Simulation summary

| compound | functional | remark | result |
|---|---|---|---|
| a-AlLaHfOx (Al:La:Hf = 74:18:8) | r2SCAN | a learned potential made the glass | static dielectric constant 13.5 |
| amorphous Zr80Si20 oxynitride with 13% N | r2SCAN | a learned potential made the glass | static dielectric constant 20.8 |
| a-Si–As–Se (21 at.% Si, 46 at.% As and 33 at.% Se) | r2SCAN with HSE06's shift | a learned potential made the glass | refractive index at 1550 nm 2.846 |
| a-W–Zr–N (56 at.% W, 5 at.% Zr and 39 at.% N) | r2SCAN | a learned potential made the glass | density 14.21 g/cm³; formation energy -0.143 eV/atom |
| a-HfTaTiOx (Hf:Ta:Ti = 56:32:12) | r2SCAN with HSE06's shift | a learned potential made the glass | calculated Tauc gap 4.46 eV; refractive index at 633 nm 2.131 |
| a-Ge–Sb–Te (20 at.% Ge, 13 at.% Sb and 67 at.% Te) | HSE06 | a learned potential made the glass | calculated gap without tail states 1.22 eV |
| amorphous FeB alloy (atomic ratio Fe:B = 75:25) | r2SCAN | a learned potential made the glass | density 7.258 g/cm³; mean coordination 12.1; mean bond length 2.441 Å; formation energy -0.00102 eV/atom |
| amorphous Sb24S40Te36 | r2SCAN+rVV10 | a learned potential made the glass | density 4.743 g/cm³; Young's modulus 19.8 GPa; mean bond length 2.597 Å; formation energy -0.0615 eV/atom |
| a-AlHfTiSiOx (Al:Hf:Ti:Si = 57:15:15:13) | r2SCAN with HSE06's shift | a learned potential made the glass | calculated Tauc gap 4.40 eV; refractive index at 633 nm 1.822 |
| a-Zr-Hf-Ba-O-N (cation ratio Zr:Hf:Ba = 67:17:16, N/(N+O) = 0.27) | r2SCAN | a learned potential made the glass | static dielectric constant 22.8 |
| a-Sn-Zn-O (cation ratio Sn:Zn = 68:32) | r2SCAN with HSE06's shift | a learned potential made the glass | calculated Tauc gap 2.16 eV; refractive index at 633 nm 2.068 |
| a-AlBaSiSrOx (Al:Ba:Si:Sr = 54:25:16:5) | r2SCAN | a learned potential made the glass | static dielectric constant 10.4 |